DFT results

BaCuGe3 (space group I4mm) by PET-OMat-S (machine-learned potential) → formation energy per atom -0.3 eV atom⁻¹